First-principles data

Crystal	Symmetry	System	Method	Remark	Result
epsilon-InSe	-	-	DFT-LDA	-	volume per atom 28.2 Å³ per atom
Ga2Al3	C2/m	-	GGA-PBE	-	electronic DOS in a window of about ±0.2 eV centered on the Fermi energy 0.405 states/eV per atom
tetragonal WO<sub>3</sub>	P4/nmm	-	DFT-LDA	-	energy difference ΔE with respect to the P6/mmm phase -35.39 meV per atom
orthorhombic Pt<sub>5</sub>PdGe<sub>2</sub>Si	Amm2	ε<sub>biax</sub> = +0.8% in the (001) plane	MACE-MPA-0 (machine-learned potential)	-	volume per atom 15.4 Å³ per atom
trigonal Fe<sub>3</sub>Co<sub>2</sub>Mn	P-3m1	ε<sub>biax</sub> = -1% in the (10-10) plane	DFT-LDA	-	electronic DOS in a window of about ±0.2 eV centered on the Fermi energy 1.181 states/eV per atom; degree of spin polarisation around E<sub>F</sub> 14.27 %; maximum local spin moment 2.534 μB
rhombohedral Zr<sub>3</sub>Nb<sub>3</sub>SnSb	R3	+3.38% [1-100]/[0001] shear strain	PET-OMat-S (machine-learned potential)	-	energy relative to the unstrained structure 3.025 meV per atom; stress in shear 1.381 GPa
cubic Rb<sub>3</sub>CrF<sub>6</sub>	Fm-3m	-	PBE+U	-	magnetization M 0.30 μB/atom
cubic Mn<sub>5</sub>Co<sub>3</sub>	Im-3m	-	WC	doubtful	electronic DOS in a window of about ±0.2 eV centered on the Fermi energy 0.773 states/eV per atom; degree of spin polarisation around E<sub>F</sub> 59.52 %; maximum local spin moment 2.586 μB